First-principles data

Ba3IrMn2O9 (R-3m) | r2SCAN+U | Mn-site μ_spin magnitude (incl. SOC): 2.62 μ_B
HNPa2Te2 (Ibam) | r2SCAN meta-GGA | Pa-site μ_spin magnitude (incl. SOC): 0.60 μ_B | total spin mag. moment incl. SO coupling: 1.82 μB per formula unit
CeFr3O8P2 (P-3m1) | r2SCAN+U | Ce-site μ_spin magnitude (incl. SOC): 0.94 μ_B | total spin mag. moment incl. SO coupling: 0.99 μB per formula unit
Na3Tl3FeO8 (C2/m) | r2SCAN meta-GGA | Fe-site μ_spin magnitude (incl. SOC): 3.10 μ_B
CeTe2S (Cmcm) | r2SCAN+rVV10 | Ce-site μ_spin magnitude (incl. SOC): 0.96 μ_B
LuMnRbTe3 (Cmcm) | r2SCAN+rVV10 | Mn-site μ_spin magnitude (incl. SOC): 4.23 μ_B
K2U2PuSe6 (C2/m) | r2SCAN+rVV10 | U-site μ_spin magnitude (incl. SOC): 2.20 μ_B | Pu-site μ_spin magnitude (incl. SOC): 4.69 μ_B
MnIrPt14 (Amm2) | r2SCAN meta-GGA | Mn-site μ_spin magnitude (incl. SOC): 4.06 μ_B | Ir-site μ_spin magnitude (incl. SOC): 0.15 μ_B
Fe2Hf3Ru (P4/mmm) | r2SCAN meta-GGA | Fe-site μ_spin magnitude (incl. SOC): 1.10 μ_B
AcO6OsRb2 (Fm-3m) | r2SCAN meta-GGA | Os-site μ_spin magnitude (incl. SOC): 0.36 μ_B | total spin mag. moment incl. SO coupling: 0.83 μB per formula unit
Ir4Ni5 (I4/mmm) | r2SCAN meta-GGA | Ir-site μ_spin magnitude (incl. SOC): 0.28 μ_B | total spin mag. moment incl. SO coupling: 3.68 μB per formula unit
Cu3MnPt4 (I4/mmm) | r2SCAN meta-GGA | Mn-site μ_spin magnitude (incl. SOC): 3.92 μ_B
Co8FeHf3 (R3m) | r2SCAN meta-GGA | Hf-site μ_spin magnitude (incl. SOC): 0.30 μ_B | Fe-site μ_spin magnitude (incl. SOC): 3.12 μ_B | total spin mag. moment incl. SO coupling: 12.76 μB per formula unit
Br2Cl4NpRb2 (I4/mmm) | r2SCAN+rVV10 | Np-site μ_spin magnitude (incl. SOC): 2.72 μ_B
CaI4Mn (C2/m) | r2SCAN+U+rVV10 | Mn-site μ_spin magnitude (incl. SOC): 4.65 μ_B
IrNi (R-3m) | r2SCAN meta-GGA | Ni-site μ_spin magnitude (incl. SOC): 0.84 μ_B | Ir-site μ_spin magnitude (incl. SOC): 0.37 μ_B | total spin mag. moment incl. SO coupling: 1.16 μB per formula unit
Fe2Ga4Hf3 (C2/m) | r2SCAN meta-GGA | Fe-site μ_spin magnitude (incl. SOC): 2.50 μ_B
Li2O4SnYb (Imm2) | r2SCAN meta-GGA | Yb-site μ_spin magnitude (incl. SOC): 0.31 μ_B
F6Fe2Fr (I4_1/amd) | r2SCAN+U | Fe-site μ_spin magnitude (incl. SOC): 3.82 μ_B
O8P2TlW (P-1) | r2SCAN+U | W-site μ_spin magnitude (incl. SOC): 0.45 μ_B | total spin mag. moment incl. SO coupling: 0.98 μB per formula unit
F8KOs (P4/nmm) | r2SCAN meta-GGA | Os-site μ_spin magnitude (incl. SOC): 0.46 μ_B
NaUCl4 (C2/m) | r2SCAN+rVV10 | U-site μ_spin magnitude (incl. SOC): 2.57 μ_B | total spin mag. moment incl. SO coupling: 2.90 μB per formula unit
RbTl3Pu2Se6 (C2/m) | r2SCAN+rVV10 | Pu-site μ_spin magnitude (incl. SOC): 4.31 μ_B | total spin mag. moment incl. SO coupling: 0.17 μB per formula unit
B2Ce3Ir2N3 (I4/mmm) | r2SCAN meta-GGA | Ce-site μ_spin magnitude (incl. SOC): 0.71 μ_B | total spin mag. moment incl. SO coupling: 2.42 μB per formula unit